DFT (r2SCAN) predicts that B_C at the (111) intrinsic stacking fault in SiC [F-43m] (defect charge of -1) has a boron Bader net charge at the nearest site to the fault plane of -2.93 e, a shortest interatomic distance from B at the site adjacent to the fault plane (closest site) of 1.907 angstrom, a Bader charge on B in the bulk-like region far from the fault of -2.93 e and a distance between B and its closest neighboring atom, far from the fault of 1.907 angstrom. DFT (r2SCAN) predicts that the P-B pair (P_N–B_Ga) in wurtzite GaN [P6_3mc] (charge 0, atom: B with 3 N at 1.64 to 1.65 Å and 1 P at 1.96 Å, part of the defect) has a B Bader charge q (ground state) of 1.97 e.